{"compound": "ruthenium monosilicide", "space_group": "Pm-3m", "system": "vacancy-assisted Sb migration, starting from Sb on Ru's site and a vacancy of Ru, whose lowest pair has Sb moved to Si's site", "method": "r2SCAN", "Q_B(Sb, TS) from Bader charge analysis [e]": 0.20, "μ(Sb) at the transition state [μ_B]": 0, "saddle-point relaxation volume [Å^3]": 17.5, "minimum Sb-Ru distance at the transition state [Å]": 2.64, "minimum Sb-Si distance at the transition state [Å]": 2.67}
{"compound": "Sb interstitial in a-TaC", "system": "relaxed from the largest voids, mean over sites", "method": "r2SCAN", "remark": "a learned potential made the glass", "Bader charge of Sb at rest [e]": -0.33, "Sb Bader volume at the local minimum [Å^3]": 22.5, "local moment on the Sb atom at its resting site [μ_B]": 0, "d_NN of Sb at its relaxed site [Å]": 2.52}
{"compound": "zincblende gallium antimonide", "space_group": "F-43m", "system": "Si_Sb center, charge -1, atom: Sb with 4 Ga at 2.65 to 2.69 Å, 4.3 Å from the defect", "method": "r2SCAN", "QTAIM atomic charge of Sb in the ground state [e]": -0.32, "Bader charge difference Δq of Sb (defective minus pristine crystal) [e]": -0.01}
{"compound": "tantalum mononitride", "space_group": "P-6m2", "system": "vacancy-assisted Sb migration, on Ta's site, paired with a vacancy of Ta", "method": "r2SCAN", "Q_B(Sb, TS) from Bader charge analysis [e]": 1.00, "μ(Sb) at the transition state [μ_B]": 0.01, "saddle-point relaxation volume [Å^3]": 4.6, "minimum Sb-N distance at the transition state [Å]": 2.22, "minimum Sb-Ta distance at the transition state [Å]": 2.78}